r2SCAN+rVV10 run on AuAt (space group C2/m) finished: computed least direct gap = 0.98 eV, computed band gap with spin-orbit coupling = 0.55 eV, computed least direct gap with spin-orbit coupling = 0.95 eV
HSE run on Ni(HSeO3)2·4H2O (space group C2/c) finished: computed least direct gap = 5.85 eV
HSE run on RbLiTlCl3 (space group P21/m) finished: computed least direct gap = 4.75 eV, computed band gap with spin-orbit coupling = 4.57 eV, computed least direct gap with spin-orbit coupling = 4.58 eV
r2SCAN+U run on CaMn(SO4)2 (space group P-3m1) finished: computed least direct gap = 5.09 eV